formula & space group & system & theory & remark & result \\
\hline
thallium cadmium triiodide (TlCdI$_3$) & Pnma, orthorhombic & - & r2SCAN+rVV10 & - & magnetic moment 0.00 μB per atom \\
RaPtSi & P2$_1$3, cubic & - & DFT (r2SCAN) & - & magnetic moment 0.00 μB per atom \\
InPS$_4$(110) & C2/m, monoclinic & - & r2SCAN+rVV10 & - & surface energy 0.25 J/m² \\
cation-initiated Al$_4$AsSb$_3$ on AlGa$_3$Sb$_4$ under +0% strain & - & - & VASP (LAK) & positive if it keeps its carrier in the second material & valence band offset 0.426 eV; conduction band offset -0.0682 eV \\
Li$_2$BaPt$_2$ & I4/mmm, tetragonal & - & DFT (r2SCAN) & - & volume 20.8 Å³ per atom \\
Ag$_2$CeBa$_2$S$_5$ & #12 & - & r2SCAN+rVV10 & - & density 5.21 g/cm³; energy above competing phases -21 meV/atom; cohesive energy 4.75 eV/atom \\
ThCr2Si2-type BaCo$_2$As$_2$(001) & I4/mmm, tetragonal & alternative slab cut, spin polarization off & DFT (r2SCAN) & - & surface energy 0.91 J/m² \\
LaAlF$_6$ & C2/m, monoclinic & - & r2SCAN+rVV10 & - & magnetic moment 0.00 μB per atom \\